Simulation summary

With r2SCAN+rVV10, we obtain for MoOCl4 adsorbed on a full inhibitor layer of butylphosphonic acid (bound by BuPO3H2 → PC4H10O3* + ½ H2; 5.6 per nm²) on TiN(100) (clean surface) (1.78 nm² periodic slab model) (remark: the adsorbed precursor is ionized, so this holds only at about one per cell) a shortest distance from the molecule's Mo to an inhibitor's H of 2.89 angstrom, a Δz of the precursor's Mo from the undisturbed layer's top heavy atom, positive above it of 3.1 angstrom and a net QTAIM (Bader) charge of the adsorbed species of -0.65 e.
Calculations on a stack of MoS2, MoS2 and WS2 (bottom to top) in AbA BcB CaC stacking (sites lettered from the bottom, anions in capitals, strained to a common lattice) with rev-vdW-DF2 with spin-orbit coupling (remark: not checked against measurements) yield an E_VBM(Γ) − E_vac (top side) of -5.568 eV, a VBM weight on layer 1 from the bottom of 10 %, a VBM weight on layer 2 from the bottom of 51 %, a VBM weight on layer 3 from the bottom of 38 %, a conduction band edge Ec at 0.53 of the Γ–K distance from the zone center, relative to the vacuum level on the upper side of -4.553 eV and a CBM weight on layer 1 from the bottom of 50 %.
Calculations on antipolar orthorhombic Pbca HfO₂ (epitaxially strained to the (101) plane of the polar phase at -2% biaxial strain, in its own lowest-energy orientation) with HSE06 on r2SCAN+rVV10 geometries (remark: not checked against measurements) yield a calculated band gap Eg of 6.06 eV.
With r2SCAN, we obtain for an O atom (bonded to 1 In, 1 Ga and 2 Zn; 2.91 Å from the defect) at an O vacancy (charge +2; the missing O was bonded to 2 In and 2 Zn; nearest metals Zn at 2.1 Å, In at 2.4 Å, In at 2.5 Å, Zn at 2.5 Å and In at 3.2 Å) in In-Ga-Zn oxide (amorphous, 3:1:2 metal atomic ratio) (remark: such values missed their lab check; a learned potential made the glass) a nuclear quadrupole coupling constant C_Q of ¹⁷O of -3.10 MHz and a quadrupolar asymmetry parameter ηQ of 0.53.
With optB88-vdW//r2SCAN+rVV10, we obtain for the reaction [C5H5N]H* + HfCl4 → [C5H5N]HfCl3* + HCl at a full inhibitor layer of pyridine (bound by pyridine + H* → C5H6N*; 1.4 per nm²) on a-TiO₂ with a surface OH coverage of 4.1 per nm² (1.46 nm² periodic slab model) (remark: not checked against measurements; one patch of a glass that a learned potential made; the reference layer relaxed to a lower form) a ΔEr for non-interacting reactants going to non-interacting products of -1.01 eV.
With r2SCAN+rVV10, we obtain for perovskite AgTaO3 (stress-free, space group R-3c) (remark: not checked against measurements) an average Ag bond length of 2.627 angstrom, a length of the shortest bond to any silver atom of 2.417 angstrom, an effective co-ordination number of silver of 8.7, a maximum atomic displacement of Ag relative to its ideal position of 0.00 angstrom, an average Ta bond length of 1.987 angstrom and a length of the shortest bond to any tantalum atom of 1.987 angstrom.
With r2SCAN + harmonic transition-state theory, we obtain for oxygen diffusing interstitially in TiAl (space group P4/mmm) (fastest diffusion direction, nearly isotropic, p(H₂O) = p(H₂) = 1 bar, assuming a dilute solution and no compound formation) (remark: not checked against measurements; run without spin, though r2SCAN would give the crystal moments; a lower path may have been missed; reaching this path from the most stable site may cost more; beyond the dilute limit, so only a formal value) a log₁₀[Φ/(atoms m⁻¹ s⁻¹)] at 100 °C of 21.1, a log₁₀[Φ/(atoms m⁻¹ s⁻¹)] at 400 °C of 21.0 and a log₁₀[Φ/(atoms m⁻¹ s⁻¹)] at 800 °C of 21.1.
With HSE06, we obtain for N(O)–F(O) in InGaZnO₄ (space group P2/m) (ordered cations, ground-state configuration in each charge state) (remark: its two charges lie on unlike sites or axes; not checked against measurements) an ε(0/+1) − Ev of 1.59 eV, a ∂(ε(+1/0) − E_VBM)/∂P of -25 meV/GPa and a pressure coefficient of the (+1/0) transition level relative to the conduction band, as depth below the CBM of 48 meV/GPa.
Calculations on the reaction HfCl4 → HfCl3* + Cl* on bare W(110) (1.13 nm² cell, gas at 10 Pa) with transition-state theory on rev-vdW-DF2//r2SCAN+rVV10 (remark: this method missed its lab check on sticking probabilities; other bonds change too) yield a base-10 logarithm of the reverse rate coefficient in s⁻¹ at 250 °C of 12.2.
With r2SCAN-D4//ωB97X-D3(BJ), we obtain for gaseous TaS2 (name: tantalum disulfide) (remark: not checked against measurements) a vertical ionisation energy (VIE) of 8.40 eV, an ionization energy (adiabatic) of 8.36 eV, a vertical electron affinity of 2.21 eV, an EA_adiab of 2.27 eV and an anion VDE of 2.48 eV.
Calculations on gaseous IrF (name: iridium monofluoride) with ωB97X-D3(BJ) yield an energy of zero-point vibrations of 0.038 eV and a harmonic frequency of 609 1/cm.
With r2SCAN on HSE06 geometries, we obtain for V(Ga)–Si(Ga) in GaN (charge -1, spin 1/2, about C1 symmetry, nucleus: Ga with 4 N at 1.92 to 1.95 Å, 1.93 Å from the atom with the most spin) a ⁶⁹Ga quadrupolar coupling constant CQ of -11.9 MHz and a site spin magnetisation (Voronoi-cell integration) of -0.004 electrons.